Computed values

compound  case  method  remark  molecular adsorption energy (negative if bound) [eV]
amorphous SiO2 surface with 4.1 OH groups per nm² after chemisorption of Mo(CO)6 as Mo(CO)5* with elimination of CO  H2 adsorbed, 1.45 nm² surface unit cell  ωB97M-V//r2SCAN+rVV10  not checked against measurements; one patch of a glass that a learned potential made; the slab has a lower form  -0.05